formula  symmetry  functional  lowest Γ-point phonon frequency excluding acoustic modes (imaginary reported as negative) [1/cm]
NbZn₂  No. 191  WC  78.82